Simulation summary

Calculations on Ru$_{2}$Al$_{11}$Pb (P1, no. 1) (intermediate pair) with HSEsol+SOC (remark: doubtful: the average over energy may be far from the value at the Fermi level itself, and can even change the other way) yield a density of states within about 0.4 eV of the Fermi level of 0.231 states/eV per atom. With SCAN+rVV10, we obtain for ordered RaI$_{0.5}$Br$_{3.5}$ (P1, no. 1) (remark: doubtful: it includes the strain energy of another functional's geometry) an energy of mixing from RaI4 and RaBr4 in the P-1 structure of -37.15 meV/atom. Calculations on ordered Mg$_{3}$Si$_{0.5}$Ge$_{1.5}$ (Amm2, no. 38) with PET-OMAD-S (machine-learned potential) yield an energy of formation of -0.1 eV/atom. With DFT-r2SCAN, we obtain for a neutral S vacancy (next to 2 Cd and 2 Zn) in CdZn3S2Te2 (Pm) (32-atom cell, from the pure elements) a defect formation energy of 3.1 eV. Calculations on the (110) surface of Ti4FeRh (P4/mmm) (6.4 Å film) with DFT-PBEsol yield a work function of 4.2 eV. Calculations on the (110) surface of TiNbC2 (P4/mmm) (4.4 Å film) with DFT-r2SCAN yield a surface energy of 1.8 J/m2. Calculations on lead replacing tin (site 3 of 3) in Sn$_{3}$Ge$_{2}$Si$_{7}$ (P3m1, no. 156) (on 1 of 9 sublattice sites) with DFT-HSE06 yield a calculated widest gap near the Fermi level of 0.620 eV and a calculated gap between filled and empty levels of 0.620 eV. With r2SCAN+rVV10, we obtain for iron replacing platinum (site 1 of 2) in VPt$_{3}$S$_{8}$ (P$\bar{3}$m1, no. 164) (on 1 of 9 sublattice sites) (remark: doubtful: the run may have ended in a false, metastable or unconverged electronic or spin state) a substitution energy of 0.6 eV. Calculations on nickel replacing cobalt in Sc$_{2}$CoAl$_{3}$ (P6$_{3}$/mmc, no. 194) (doped with 16.7% nickel) with DFT (LDA) yield a density of states within about 0.4 eV of the Fermi level of 0.798 states/eV per atom. With SevenNet-l3i5 (machine-learned potential), we obtain for Hf3SiO8 (Immm) a bulk modulus of 210 GPa. Calculations on Ta$_{2}$Mo (P$\bar{3}$m1, no. 164) with DFT-HSE06 (remark: doubtful: it includes the strain energy of another functional's geometry) yield an energy of formation of -0.1 eV/atom. Calculations on the TlCdInBr$_{6}$ (11$\bar{2}$0) surface (P312, no. 149) (10.5 Å slab) with DFT-HSE06 yield a calculated band gap of 4.0 eV. With DFT-r2SCAN, we obtain for the (11-20) surface of KPtF6 (R-3m) (7.6 Å film) a work function of 8.7 eV. Calculations on a sheet of WMoS2Te2 with DFT (LDA) (remark: doubtful) yield an ionization energy of 4.6 eV. Calculations on TaNb3N4 (Imm2) with revTPSS yield a density of states within about 0.4 eV of the Fermi level of 0.132 states/eV per atom. Calculations on the Ba$_{2}$Ca$_{3}$Ag$_{2}$ (110) surface (C2/m, no. 12) (8.4 Å slab) with DFT-HSE06 yield a density of states within about 0.2 eV of the Fermi level of 0.825 states/eV per atom. With DFT-PBEsol, we obtain for the V$_{2}$RhC (11$\bar{2}$0) surface (R3m, no. 160) (4.3 Å slab) a work function of 4.3 eV. Calculations on ordered Cs$_{0.5}$K$_{0.5}$ZnAs (P$\bar{3}$m1, no. 164) with DFT-HSE06 yield an energy of formation of -0.5 eV/atom. Calculations on the ScHfP$_{2}$ (10$\bar{1}$0) surface (R$\bar{3}$m, no. 166) (4.2 Å slab) with DFT-r2SCAN yield a density of states within about 0.2 eV of the Fermi level of 0.471 states/eV per atom. With TM, we obtain for selenium replacing nitrogen in AgCNS (Pnnm, no. 58) (on 1 of 8 sublattice sites) a net spin moment of the cell of 1 μB and a largest spin moment on one atom of 0.324 μB. With DFT-HSE06, we obtain for the TaFeB$_{4}$ (11$\bar{2}$0) surface (P6/mmm, no. 191) (9.3 Å slab) (remark: doubtful: the cells may be in different spin or electronic states, so their differences needn't come from the stated change) a work function of 5.0 eV. Calculations on a neutral Cu vacancy in Zr3NbCu2 (P4/mmm) (24-atom cell) with DFT-r2SCAN yield a mean outward shift of the defect site's first shell of neighbours of -0.052 Å and a largest shift of a host atom of 0.078 Å. Calculations on arsenic replacing oxygen (next to 1 Fe) in K$_{2}$NaFeO$_{3}$ (Cmme, no. 67) (on 1 of 12 sublattice sites) with DD-PBE0 yield a calculated widest gap near the Fermi level of 1.869 eV, a calculated gap between filled and empty levels of 1.869 eV, a net spin moment of the cell of 1 μB and a largest spin moment on one atom of 3.849 μB. With HLE16, we obtain for the MnBiO$_{4}$ (110) surface (I4$_{1}$/amd, no. 141) (7.7 Å slab) a net moment of 0.3 μB/atom.